Computed values

At the WC level, Pb3Ni2IrLa3 (P-62m, #189) (ε_biax = -2.25% in the (0001) plane) shows a computed band gap of 0.00 eV.

At the PET-OMAD-S (machine-learned potential) level, AlIn3As2Sb2 (P3m1, #156) (remark: without LO-TO splitting) shows a highest zone-center phonon of 332 cm⁻¹.

According to PBEsol, ZnAuCuPd2 (Cmcm, #63) has an elastic Debye temperature of 271.4 K.

At the HSE06 level, RuBi2TiO6 (R3, #146) shows a computed smallest direct gap of 2.133 eV and a hole mass (harmonic mean over directions) of 1.855 m_e.

At the r2SCAN level, MoWNbS6 (P3m1, #156) (uniaxially strained by +1.5% along [11-20]) shows a density of states within about 0.2 eV of the Fermi level of 0.294 states/eV per atom.

According to r2SCAN, Al2CuCo (P4/mmm, #123) has a lowest optical phonon at the zone centre (negative if imaginary) of 162.5 cm⁻¹.

At the MS1 level, CsICl6 (R-3, #148) shows a volume of 34.0 Å³ per atom.

According to SOGGA, Na6CrS4 (P63mc) has a magnetic moment of 0.36 μB per atom.